Calculated properties

[optB88-vdW] Au₃Zn in Pm-3m, cubic, lattice parameters set to Au₃Cd values: average DOS within approximately ±0.2 eV of the Fermi level = 0.332 states/eV per atom
[PBEsol] cubic perovskite SrCoO₃, biaxially strained by -1% in the (001) plane: average DOS within approximately ±0.2 eV of the Fermi level = 0.661 states/eV per atom, spin polarization near the Fermi level = -75.32 %, largest atomic spin magnetic moment = 1.828 μB, elastic strain energy = 1.358 meV/atom, mean biaxial stress (tension positive) = -2.104 GPa; vs measured: unstrained SrCoO3 (cubic perovskite, Pm-3m): ordered moment 2.1 μB (polycrystal, for Co, electrochemical synthesis)
[PBE] WTiO₄ in Cmmm, orthorhombic, uniaxial [100] strain of -1%: average DOS within approximately ±0.2 eV of the Fermi level = 0.622 states/eV per atom, elastic strain energy = 1.793 meV/atom, longitudinal stress in uniaxial tension (+) or compression (−) = -4.881 GPa
[rSCAN] C15 YAl₂: average DOS within approximately ±0.2 eV of the Fermi level = 0.529 states/eV per atom
[PBEsol] Cr₃Se₄, two-dimensional structure, uniaxial strain of +2% parallel to the shortest primitive vector, no Poisson relaxation: average DOS within approximately ±0.2 eV of the Fermi level = 0.452 states/eV per atom, spin polarization near the Fermi level = 96.76 %, largest atomic spin magnetic moment = 3.287 μB, elastic strain energy = 2.111 meV/atom, σ2D (uniaxial, tensile positive) = 2.207 N/m
[PBEsol] Mg₂Co₃O₅ in Imm2, orthorhombic: average DOS within approximately ±0.2 eV of the Fermi level = 0.639 states/eV per atom, spin polarization near the Fermi level = -93.44 %, largest atomic spin magnetic moment = 2.503 μB
[PBE] LaPt₂Si₂ in P4/nmm, tetragonal, [001], [110] shear strain component = +1.2%: average DOS within approximately ±0.2 eV of the Fermi level = 0.524 states/eV per atom, elastic strain energy = 0.492 meV/atom, shear stress τ = 0.846 GPa
[PBEsol+D3(BJ)] Ga₂Pb in P-3m1, trigonal, lattice parameters set to Al₂Pb values: average DOS within approximately ±0.2 eV of the Fermi level = 0.435 states/eV per atom, mean carrier speed at the Fermi energy = 13.45 10⁵ m/s
[LAK] ordered W₀.₇₅Mo₀.₂₅C in Amm2, orthorhombic: average DOS within approximately ±0.2 eV of the Fermi level = 0.134 states/eV per atom
[LDA] cubic ZrC, +4.5% uniaxial deformation along [001], cell otherwise fixed: average DOS within approximately ±0.2 eV of the Fermi level = 0.153 states/eV per atom, mean carrier speed at the Fermi energy = 5.530 10⁵ m/s, elastic strain energy = 35.74 meV/atom, longitudinal stress in uniaxial tension (+) or compression (−) = 18.84 GPa
[AM05] PdNiGeSi in Pmm2, orthorhombic: average DOS within approximately ±0.2 eV of the Fermi level = 0.295 states/eV per atom, mean carrier speed at the Fermi energy = 6.481 10⁵ m/s
[PBEsol] Hf2TiCrN4 in P2/m, -1.5% biaxial strain in the (100) plane: average DOS within approximately ±0.2 eV of the Fermi level = 0.405 states/eV per atom, spin polarization near the Fermi level = -16.82 %, largest atomic spin magnetic moment = 1.446 μB
[BLYP] C16 Zr₂Ni in I4/mcm, tetragonal, biaxially strained by -0.8% in the (001) plane: average DOS within approximately ±0.2 eV of the Fermi level = 1.121 states/eV per atom, elastic strain energy = 1.123 meV/atom, mean biaxial stress (tension positive) = -1.279 GPa
[PBEsol] CdHf5 in P-62m: average DOS within approximately ±0.2 eV of the Fermi level = 0.779 states/eV per atom
[optB88-vdW] HfMoN₂ in P-6m2, hexagonal: average DOS within approximately ±0.2 eV of the Fermi level = 0.429 states/eV per atom, mean carrier speed at the Fermi energy = 4.323 10⁵ m/s
[r2SCAN] Lu₃LaB in Pm-3m, cubic: average DOS within approximately ±0.2 eV of the Fermi level = 1.173 states/eV per atom
[PBE] Ti5Nb in Pmm2, -1% biaxial strain in the (001) plane: average DOS within approximately ±0.2 eV of the Fermi level = 1.203 states/eV per atom, elastic strain energy = 2.302 meV/atom, mean biaxial stress (tension positive) = -2.252 GPa
[r2SCAN] PdNiSi2 in Pmn21: average DOS within approximately ±0.2 eV of the Fermi level = 0.249 states/eV per atom
[r2SCAN+D3(BJ)-ATM] K2TaBiO6 in Amm2 (remark: doubtful): average DOS within approximately ±0.2 eV of the Fermi level = 0.073 states/eV per atom
[r2SCAN] Al₂B₂N₃Sb in P3m1, trigonal, pressurized to 20 GPa: average DOS within approximately ±0.2 eV of the Fermi level = 0.138 states/eV per atom
[optB86b-vdW] MnFeP2Te6, sheet: average DOS within approximately ±0.2 eV of the Fermi level = 0.388 states/eV per atom, spin polarization near the Fermi level = 23.20 %, largest atomic spin magnetic moment = 3.849 μB
[PBE] Pb₄Ga in I4/mmm, tetragonal (remark: doubtful: the k-mesh, or the interpolation on it, may be too coarse): average DOS within approximately ±0.2 eV of the Fermi level = 0.462 states/eV per atom
[r2SCAN] WSeTe, sheet, +1.5% uniaxial strain along a shortest lattice vector: average DOS within approximately ±0.2 eV of the Fermi level = 0.196 states/eV per atom
[AM05] α-Fe: average DOS within approximately ±0.2 eV of the Fermi level = 0.932 states/eV per atom, mean carrier speed at the Fermi energy = 4.097 10⁵ m/s, spin polarization near the Fermi level = 46.87 %, polycrystalline shear modulus in the Voigt-Reuss-Hill approximation = 98.53 GPa, Young's modulus (Voigt–Reuss–Hill average) = 254.7 GPa, elastic tensor component C11 = 301.3 GPa; vs measured: shear modulus 82 GPa (polycrystal, electrolytic), Young's modulus 197 GPa (refined iron), C11 242 GPa (bcc, extrapolated to 0 K)